Calculated properties

According to HSE12s, a (100)-oriented C1 N2 Ti3 surface (space group P4/nmm, No. 129) (4.5 Å thick film) has a density of electronic states g(E) within roughly 0.2 eV on either side of the Fermi level of 0.309 states/eV per atom.
According to mBEEF, the (110) surface of TiNb2Mo (space group F-43m) (6.8 Å film) has a density of electronic states g(E) within roughly 0.2 eV on either side of the Fermi level of 1.392 states/eV per atom.
According to hybrid DFT (HSE06), a (110)-oriented Cu1 Mg4 Pt5 surface (space group P4/mmm, No. 123) (8.3 Å thick film) (remark: doubtful) has a density of electronic states g(E) within roughly 0.2 eV on either side of the Fermi level of 0.253 states/eV per atom.
According to DFT (r2SCAN), a (112̄0)-oriented In1 Se2 V1 surface (space group P6̄m2, No. 187) (4.9 Å thick film) has a density of electronic states g(E) within roughly 0.2 eV on either side of the Fermi level of 0.248 states/eV per atom.
At the r2SCAN+D3(BJ) level, the (100) surface of Ti2NbGe2 (space group P4/mbm) (10.2 Å film) shows a density of electronic states g(E) within roughly 0.2 eV on either side of the Fermi level of 0.759 states/eV per atom.
According to r2SCAN+D3(BJ)-ATM+SOC, a (112̄0)-oriented N1 Ti1 Zr2 surface (space group P6₃/mmc, No. 194) (7.9 Å thick film) has a density of electronic states g(E) within roughly 0.2 eV on either side of the Fermi level of 0.880 states/eV per atom.
At the r2SCAN+rVV10 level, C1 Zr2 (space group R3̄m, No. 166) shows a density of electronic states g(E) within roughly 0.2 eV on either side of the Fermi level of 0.547 states/eV per atom and a Fermi-surface average of vF of 3.950 10⁵ m/s.
According to hybrid DFT (HSE06), ZrPtPdIn (space group F-43m) has a density of electronic states g(E) within roughly 0.2 eV on either side of the Fermi level of 0.504 states/eV per atom and a Fermi-surface average of vF of 5.275 10⁵ m/s.
According to DFT (LDA), Mg4ZnIn5 (space group P4/mmm) (remark: doubtful) has a density of electronic states g(E) within roughly 0.2 eV on either side of the Fermi level of 0.365 states/eV per atom.
At the SG4 level, the (10-10) surface of Ta2CoAl3 (space group P63/mmc) (13.2 Å film) shows a density of electronic states g(E) within roughly 0.2 eV on either side of the Fermi level of 0.634 states/eV per atom.
According to HSE06+D3(BJ), Sc1 Te3 (space group Cmcm, No. 63) has a density of electronic states g(E) within roughly 0.2 eV on either side of the Fermi level of 0.172 states/eV per atom.
According to hybrid DFT (HSE06), a (110)-oriented Cu1 Ni4 Pt5 surface (space group P4/mmm, No. 123) (5.7 Å thick film) has a density of electronic states g(E) within roughly 0.2 eV on either side of the Fermi level of 0.329 states/eV per atom, a DOS spin polarization near EF of -43.66 % and a maximum atom-resolved spin moment of 1.435 Bohr magnetons.